Simulation summary

## a free-standing (011) film of 8 cation layers cut from polar orthorhombic (Pca21) HfO2, polar axis c, with 3 × (O added as a peroxide) on each face per 37 Å² cell
r2SCAN+rVV10 results
remark: not checked against measurements
relative polar displacement (film center/bulk, along P_bulk): 61 %
in-plane cation–anion polar displacement magnitude δ∥ at the film center: 0.188 Å
cation off-centring towards the positive face, measured relative to the anions at the film centre: 0.059 Å

## Pca2_1 ZrO₂ (001) slab in vacuum (6 cation layers), c-axis polarization, per 27 Å² cell: 1 extra Cl⁻ on the positive side, 1 extra H⁺ on the negative side
r2SCAN+rVV10 results
remark: not checked against measurements
relative polar displacement (film center/bulk, along P_bulk): 111 %
in-plane cation–anion polar displacement magnitude δ∥ at the film center: 0.018 Å
cation off-centring towards the positive face, measured relative to the anions at the film centre: 0.321 Å

## a free-standing (001) film of 6 cation layers cut from polar orthorhombic (Pca21) Hf0.5Zr0.5O2, polar axis c, Hf and Zr in alternate planes, at -1.5% biaxial strain, with 1 × (OH⁻ added on the positive face and H⁺ added on the negative face) per 26 Å² cell
r2SCAN+rVV10 results
remark: not checked against measurements
relative polar displacement (film center/bulk, along P_bulk): 106 %
in-plane cation–anion polar displacement magnitude δ∥ at the film center: 0.009 Å
cation off-centring towards the positive face, measured relative to the anions at the film centre: 0.316 Å

## (0001) slab in vacuum with 5 cation layers cleaved from bulk wurtzite GaN (space group P6_3mc), no adsorbates
r2SCAN+rVV10 results
remark: not checked against measurements; it may have no barrier to the lower form; only metastable
relative polar displacement (film center/bulk, along P_bulk): 85 %
in-plane cation–anion polar displacement magnitude δ∥ at the film center: 0.000 Å
cation off-centring towards the positive face, measured relative to the anions at the film centre: 0.541 Å

## (101̄0) slab in vacuum with 4 cation layers cleaved from bulk wurtzite AlN (space group P6_3mc), no adsorbates
r2SCAN+rVV10 results
remark: not checked against measurements
relative polar displacement (film center/bulk, along P_bulk): 105 %
in-plane cation–anion polar displacement magnitude δ∥ at the film center: 0.616 Å
abs. OOP polar displacement, cations vs. anions, film center: 0.000 Å